Calculated properties

BaWC2 [Cm] by r2SCAN+rVV10 (remark: the magnetic order is undecided) -> maximum atomic magnetic moment μ_max 0.12 μ_B, magnetisation μ0M 0.01 T, magnitude of the spin polarisation P at the Fermi energy 13 %
Ba3LaGaIr2O12 [R3m] by DFT-r2SCAN (remark: the magnetic order is undecided) -> maximum atomic magnetic moment μ_max 0.97 μ_B, magnetisation μ0M 0.00 T
SmCrS3 [Pnma] by DFT-r2SCAN (remark: 4f moments left out) -> maximum atomic magnetic moment μ_max 2.70 μ_B, magnetisation μ0M 0.00 T, ferromagnetic stabilization energy relative to the lowest competing magnetic order -21 meV per magnetic atom
CrMnAsF [P4/nmm] by r2SCAN+rVV10 (remark: the magnetic order is undecided) -> maximum atomic magnetic moment μ_max 4.37 μ_B, magnetisation μ0M 0.00 T, magnitude of the spin polarisation P at the Fermi energy 0.00 %, ferromagnetic stabilization energy relative to the lowest competing magnetic order -107 meV per magnetic atom